{"compound": "Au3SnBi2", "space_group": "Fmmm", "method": "r2SCAN", "near-Fermi-level density of states (DOS, window half-width ≈ 0.4 eV) [states/eV per atom]": 0.437, "highest Gamma-point phonon wavenumber of the calculated cell [cm⁻¹]": 120.4}